First-principles data

With hybrid DFT (HSE06), we obtain for Sr$_2$SiO$_4$ (P2$_1$/m, monoclinic) a calculated minimum direct energy gap of 6.23 eV and a calculated band gap with SOC of 6.21 eV.
Calculations on SrFe$_2$O$_7$B$_2$ (R32, rhombohedral) with r2SCAN+U shifted to the HSE06 gap yield a refractive index perpendicular to the c axis at 589 nm of 1.68 and a refractive index for 589 nm light polarised parallel to the c-axis of 1.77.
Calculations on Cs3La2DySe6 (C2/m) with r2SCAN+rVV10 yield a ΔE$_f$ of -2.07 eV atom⁻¹.
Calculations on ZnCuAs$_2$O$_7$ (P2$_1$/c, monoclinic) with r2SCAN+U yield a maximum integrated spin magnetization within an atomic sphere of 0.74 Bohr magnetons and an E(best non-AM order) − E(best AM order) of -0.3 meV per magnetic atom.